Simulation summary

* bare monoclinic HfO2(001), Cl atom (bonded to Al, and to 2 Hf of the surface; Cl-Al 2.26 Å, Cl-surface Hf 2.63 to 3.06 Å) of intact adsorbed AlCl3, coverage 0.95 per nm²: r2SCAN+rVV10 (remark: the surface is metastable, as it has a lower form; at best metastable, as a reacted form is lower) vertical distance above the highest heavy atom of the adsorbate-free surface 1.2 Å
* adsorbate-free Cu(100), F atom (bonded to 2 Cu of the surface; F-surface Cu 2.01 Å) of reacted SF6 (split into F3S (with no bond to the surface) and 3 × F (on Cu)), 0.99 nm⁻² coverage: r2SCAN+rVV10 (remark: other products may be lower) vertical distance above the highest heavy atom of the adsorbate-free surface 1.6 Å
* adsorbate-free Ge(100) with buckled Ge-Ge dimers in a p(2×2) arrangement, F atom (in F4W; bonded to W; F-W 1.84 Å; one of 2 alike) of the adsorbed product of the step WF5* → WF4* + F* (earlier: WF6 dissociates at its bond to F), 0.78 nm⁻² coverage: r2SCAN+rVV10 (remark: the product may have lower forms) vertical distance above the highest heavy atom of the adsorbate-free surface 2.7 Å
* hydroxylated (001) surface of anatase TiO2 with 4.7 terminal OH groups per nm², Mo atom (in ClMoO2; bonded to 2 O and Cl, and to 2 O of the surface) of the adsorbed product of the step O-H* + MoO2Cl2 → O-MoO2Cl* + HCl, 0.78 nm⁻² coverage: r2SCAN+rVV10 (remark: the real surface's full reconstruction is left out; the product may have lower forms) vertical distance above the highest heavy atom of the adsorbate-free surface 0.7 Å